First-principles data

| Compound | Symmetry | Theory | Unsigned on-site spin magnetic moment (Mn, w/ SOC) [μ_B] | net spin moment μ$_{S}$ from a spin-orbit calculation [μB per formula unit] |
|---|---|---|---|---|
| Mn$_{5}$Co$_{6}$Sb | Immm, orthorhombic | r²SCAN | 3.18 | 22.00 |